AlB2Mg2Rh5 (space group P4/mbm) / r²SCAN / ΔEf -0.76 eV/atom
AlMo2Sc (space group F-43m) / r²SCAN / ΔEf -0.20 eV/atom
Sr2IrPtSn4 (space group Amm2) / r²SCAN / ΔEf -0.70 eV/atom
La4O2Sn3Sr2 (space group I4/mmm) / r²SCAN / ΔEf -1.68 eV/atom
H3Na2Rb (space group Immm) / r²SCAN / ΔEf -0.26 eV/atom
Ni2TiZr2 (space group P4/mbm) / r²SCAN / ΔEf -0.29 eV/atom
Ag2Cl8CrCs (space group P-1) / r2SCAN+U+rVV10 / ΔEf -1.10 eV/atom
AgBr5CaK2 (space group Cmc2_1) / r2SCAN+rVV10 / ΔEf -1.75 eV/atom
Hf2MgZr6 (space group P-6m2) / r²SCAN / ΔEf 0.07 eV/atom
GaPt4V5 (space group P4/mmm) / r²SCAN / ΔEf -0.59 eV/atom
CaO8TeZr2 (space group Cmmm) / r²SCAN / ΔEf -2.79 eV/atom
Cs2H4Sr (space group I4/mmm) / r2SCAN+rVV10 / ΔEf -0.44 eV/atom